Relaxed structures from a DFT study of the aqueous cleavage of the Si-O bond of Si(OH)F2-OH by H2F3⁻; 3 further explicit waters

They can include metastable forms and fragments. Learned potentials proposed many of the starting structures.

The reactants' complex (5 F, 10 H, 5 O and 1 Si atoms, charge -1, singlet), relaxed in B3LYP-D4 in a continuum of water:
21
pbc="F F F"
O 1.14 1.128 1.913
Si 0.123 2.109 1.159
F 0.883 3.121 0.176
F -0.505 3.06 2.285
O -1.024 1.414 0.269
F 2.017 -0.837 0.552
F 2.393 0.063 -1.55
F -0.96 -1.843 -2.356
O -2.131 -0.749 1.125
O -0.177 -2.401 0.279
O -0.194 0.439 -2.225
H 1.51 0.332 1.419
H -2.216 -0.777 2.091
H -0.399 -2.343 -0.672
H -1.495 0.584 0.633
H 2.248 -0.355 -0.6
H -1.427 -1.418 0.897
H -0.649 -0.864 -2.312
H 0.645 -1.867 0.377
H 0.776 0.371 -2.059
H -0.558 0.833 -1.4

The products' complex (5 F, 10 H, 5 O and 1 Si atoms, charge -1, singlet), relaxed in B3LYP-D4 in a continuum of water:
21
pbc="F F F"
O 0.747 0.593 -0.836
Si -1.086 0.958 -0.983
F -0.722 2.139 -2.131
F -0.863 2.103 0.264
O -0.349 1.604 2.874
F -2.733 1.283 -1.077
F -1.368 -0.241 0.217
F -1.15 -0.225 -2.18
O 1.859 0.648 1.557
O -0.474 -2.796 -0.028
O 1.564 -1.815 -1.562
H -0.883 -1.907 0.066
H 2.575 1.298 1.632
H 1.146 0.975 2.16
H -0.904 0.899 3.24
H 1.159 0.666 0.081
H -0.709 1.774 1.977
H 1.044 -0.298 -1.197
H 0.853 -2.312 -1.084
H -1.139 -3.33 -0.489
H 1.433 -2.019 -2.5

An intermediate (5 F, 10 H, 5 O and 1 Si atoms, charge -1, singlet), relaxed in B3LYP-D4 in a continuum of water:
21
pbc="F F F"
O 0.317 -1.837 1.203
Si -0.573 -2.111 -0.19
F -1.798 -2.908 0.693
F 0.652 -1.347 -1.093
O -1.67 -0.994 -0.788
F 0.413 2.553 -2.021
F -0.306 -3.489 -1.036
F -0.478 2.053 1.848
O 1.393 0.613 1.648
O 2.279 0.851 -0.887
O -1.366 1.706 -0.663
H 1.03 -0.307 1.545
H -2.579 -1.14 -0.483
H 0.377 1.403 1.774
H -1.111 1.867 0.276
H 1.737 1.541 -1.324
H 1.802 0.805 0.758
H -0.37 2.178 -1.443
H 1.792 0.024 -1.077
H -1.445 0.72 -0.748
H -0.097 -2.183 2.009

An intermediate (5 F, 10 H, 5 O and 1 Si atoms, charge -1, singlet), relaxed in B3LYP-D4 in a continuum of water:
21
pbc="F F F"
O 1.34 0.877 0.368
Si 1.794 -0.913 0.708
F 2.154 -2.522 1.009
F 3.312 -0.398 1.201
O 0.104 -1.413 0.129
F -0.839 1.773 0.95
F 2.275 -1.01 -0.899
F 1.128 -0.685 2.227
O -1.954 -0.521 1.5
O -1.889 1.657 -1.457
O -0.711 -0.656 -2.229
H 0.395 1.263 0.637
H -0.155 -1.146 -0.814
H -1.933 -0.71 2.45
H 0.017 -0.462 -2.839
H -1.127 0.224 -2.027
H -1.627 0.413 1.405
H -0.673 -1.159 0.72
H -1.627 2.449 -1.95
H -1.509 1.776 -0.547
H 1.525 1.161 -0.542

An intermediate (5 F, 10 H, 5 O and 1 Si atoms, charge -1, singlet), relaxed in B3LYP-D4 in a continuum of water:
21
pbc="F F F"
O 0.271 -0.588 0.505
Si -1.281 -0.536 -0.547
F -1.157 1.177 -0.576
F -2.713 -0.475 -1.435
O -0.276 -0.576 -2.019
F 1.287 -2.214 -2.657
F -1.266 -2.217 -0.553
F -2.119 -0.464 0.913
O 2.622 -1.247 -0.532
O -1.348 2.841 1.554
O 0.615 1.162 2.439
H 1.164 -0.802 0.102
H 0.039 0.293 -2.305
H 3.045 -1.928 0.015
H 0.394 0.086 1.242
H 2.308 -1.718 -1.338
H 0.37 0.786 3.298
H -1.049 3.724 1.29
H -0.073 1.848 2.246
H -1.37 2.318 0.724
H 0.538 -1.47 -2.366

An intermediate (5 F, 10 H, 5 O and 1 Si atoms, charge -1, singlet), relaxed in B3LYP-D4 in a continuum of water:
21
pbc="F F F"
O -0.247 0.066 2.334
Si -0.622 1.206 1.028
F -0.855 2.21 -0.305
F -2.052 1.718 1.753
O 0.973 0.644 0.171
F -0.213 -2.291 2.272
F -1.435 -0.074 0.241
F 0.282 2.394 1.818
O 1.488 -1.962 0.206
O 1.124 0.909 -2.47
O -0.983 -0.826 -2.345
H -0.248 -1.212 2.306
H 1.178 -0.339 0.217
H 1.121 -2.326 -0.615
H 0.339 0.319 -2.594
H 0.366 0.407 3
H 0.881 -2.27 0.916
H 1.039 0.876 -0.803
H 0.859 1.768 -2.833
H -1.776 -0.637 -2.87
H -1.221 -0.579 -1.426

An intermediate (5 F, 10 H, 5 O and 1 Si atoms, charge -1, singlet), relaxed in B3LYP-D4 in a continuum of water:
21
pbc="F F F"
O 0.278 -1.066 2.117
Si 1.782 -0.527 1.782
F 2.233 0.967 2.268
F 2.44 -1.197 3.167
O 1.291 0.305 0.199
F 2.777 -1.424 0.847
F -1.315 0.332 -2.991
F -2.299 1.163 -1.082
O -0.377 2.282 0.329
O -1.931 -0.913 0.583
O 0.678 -1.117 -1.894
H -0.47 -0.924 1.482
H 1.041 -0.267 -0.6
H 0.655 1.096 0.248
H -1.786 0.732 -2.122
H -0.05 3.079 -0.115
H -1.137 1.962 -0.221
H -2.089 -0.158 -0.032
H -1.972 -1.703 0.024
H 0.308 -1.977 -1.642
H -0.057 -0.643 -2.349
